hydrogenated amorphous silicon carbonitride (SiCN:H) with 21% H (modelled as Si46N32C26H28), reaction Si-H + HF → Si-F + H2 of one molecule with one Si-H bond, at one 1.49 Å bond picked as typical, with the attacked Si bonded to H at 1.49, N at 1.87, C at 1.88 and C at 1.98 Å, and the leaving H to 1 Si by r2SCAN+rVV10 (remark: this method missed its lab check on reaction energies; the glass is a bond-switching model; this glass's gap and easiest reactions may be those of defects) -> reaction free energy (25 °C, 1 bar of each gas, by-product in the gas phase) -1.55 eV, reaction free energy (400 °C, 1 bar of each gas, by-product in the gas phase) -1.47 eV, reaction free energy (900 °C, 1 bar of each gas, by-product in the gas phase) -1.40 eV